{"compound": "near-interface V_Si at SiO2/4H-SiC(1-100)", "system": "1.1 Å into the 4H-SiC from interface 2, at a site bonded to 3 C + 1 O", "method": "DFT-HSE06", "remark": "one site in one model; the defect moves or rebonds away from this site", "total spin magnetization in charge state +1 [μB]": 1, "minimum O-C distance across the vacancy (q = +1) [Å]": 1.38, "maximum Hirshfeld spin moment on a single atom (C), charge state +1 [μB]": 0.47}